crystal	symmetry	system	theory	result	experimental value
ZnAlInTiO6	R3, rhombohedral	-	r2SCAN+D3(BJ)	static k value 18.8	-
wurtzite InSb	-	uniaxial strain ε = +1.5% along [0001]	r2SCAN+D4+SOC	strain energy Es 1.947 meV per atom; uniaxial stress (+ tensile, − compressive) 1.192 GPa	-
Au3Sn6BiSb2	C2/m, monoclinic	-	HISS	volume 25.8 Å³/atom	-
body-centered cubic Li	-	uniaxial [001] strain of +2.4%, laterally clamped	HSE06	calculated electronic band gap 0.00 eV	unstrained Li (bcc, Im-3m): band gap 0 eV (a metal, no gap)
Al2CO	R-3m, rhombohedral	pressure: 12 GPa	MS0	volume 9.4 Å³/atom	-
Cd3Hg2S4Te	Imm2, orthorhombic	pressure: 1 GPa	GGA-PBEsol	volume 26.2 Å³/atom	-
AgCNS	R3m, rhombohedral	uniaxial strain ε = +0.5% along [1-100]	GGA-PBEsol	static k value 5.7	-
Sn3SbO4F3	R3, rhombohedral	-	r2SCAN+rVV10	volume 17.1 Å³/atom	-